Q: What does DFT-PBEsol give for a 2D sheet of S2 Ta3 Te4 (remark: doubtful: the cell and its end members may not have kept one structure)?
A: The energy of mixing from TaS2 and TaTe2 as such sheets is 8.373 meV/atom.